Calculated properties

rhombohedral ordered In0.2Ga0.6Al0.2Sb in R3m, no. 160 by vdW-DF-cx => energy of formation -0.1 eV/atom
orthorhombic HfMo3C4 in Cmmm, no. 65 by HSE06 => volume 11 Å³/atom
monoclinic ordered Ga0.5Al0.5BN2 in Pm, no. 6, (010) plane strained biaxially by +1.5% by r²SCAN => energy relative to the unstrained cell 7.585 meV/atom, mean in-plane stress, positive in tension 10.01 GPa
monoclinic Ba2SrAl2As4 in C2/m, no. 12 by PET-OMAD-S (machine-learned potential) => bulk modulus 39 GPa
rhombohedral LaPd2Al in R-3m, no. 166 by HSE06 => lowest optical phonon at the zone centre (negative if imaginary) 88.05 cm⁻¹
cubic Ga4N3P in P-43m, no. 215, at the lattice parameters of Al4N3P by r²SCANh => computed band gap 0.8 eV
cubic MgZrIrMn in F-43m, no. 216 by AM05 => density of states within about 0.2 eV of the Fermi level 1.071 states/eV per atom, mean Fermi velocity 2.385 10⁵ m/s, spin polarisation near the Fermi level -52.59 %, largest spin moment on one atom 3.444 μB
monoclinic GaAl2BN4 in Pm, no. 6 by PET-OMAD-S (machine-learned potential) (remark: without LO-TO splitting) => top optical phonon 887 cm-1
tetragonal In3Ga2AlSb6 in P-4m2, no. 115 by LDA => volume 31 Å³/atom
orthorhombic CuZnAs in Cmcm, no. 63 by r²SCAN+rVV10 (remark: without LO-TO splitting) => top optical phonon 257 cm-1
tetragonal Ba2HFI2 in P-4m2, no. 115, +1.6% uniaxial strain parallel to [110] by r²SCAN => lowest optical phonon at the zone centre (negative if imaginary) 63.29 cm⁻¹, mean electronic relative permittivity 3.816, long-wavelength refractive index (mean over directions) 1.954
monoclinic Mg2NbO3 in C2/m, no. 12 by HSE06 => volume 10 Å³/atom